Simulation summary

EtOH adsorbed on Si(100)-(2×1), with one H on each dimer atom, coverage 0.85 per nm², intact by HSE06-D3//r2SCAN+rVV10 (remark: not checked against measurements) -> energy of adsorption, negative when adsorption is favorable -0.33 eV